First-principles data

tetragonal Rh4Zn3Sn [P4/mmm] by r2SCAN -> interband ε2 at 0.5 eV 16, interband ε2 at 0.75 eV 16, interband ε2 at 1 eV 17, interband ε2 at 1.25 eV 17, interband ε2 at 1.5 eV 18, interband ε2 at 2 eV 18
hexagonal Ti3Pt2In3 [P-62m] by r2SCAN -> interband ε2 at 0.5 eV 55, interband ε2 at 0.75 eV 60, interband ε2 at 1 eV 47, interband ε2 at 1.25 eV 40, interband ε2 at 1.5 eV 33, interband ε2 at 2 eV 24
tetragonal Sr2Au4In3Sn [P-4m2] by r2SCAN -> interband ε2 at 0.5 eV 73, interband ε2 at 0.75 eV 53, interband ε2 at 1 eV 34, interband ε2 at 1.25 eV 34, interband ε2 at 1.5 eV 28, interband ε2 at 2 eV 13
orthorhombic Mg14NiZn [Amm2] by r2SCAN -> interband ε2 at 3 eV 3.8, interband ε2 at 5 eV 0.87